Computed values

compound  symmetry  functional  lightness (L*)  CIELAB a* (+ red, − green)  colour coordinate b*  C*ab
TaRu5Ga4  P4/mmm  r2SCAN meta-GGA  74  -2  -1  2
Ba2IrN2  I4/mmm, #139  r2SCAN meta-GGA  54  1  -10  10
Sc4RhAgGa2  R-3m, #166  r2SCAN meta-GGA  70  -1  3  3
CrSnO2  R-3m, #166  r2SCAN+U  84  -1  12  12